We ran ωB97M-V//ωB97X-D3(BJ) on gaseous Ir(PH3) (name: (phosphine)iridium) and found that its Ir 5d share of the orbital emptied by vertical ionization is 51 %, its Ir 6s share of the orbital emptied by vertical ionization is 42 %, its P 3p share of the orbital emptied by vertical ionization is 5 % and its root-mean-square radius of the orbital emptied by vertical ionization is 1.5 Å.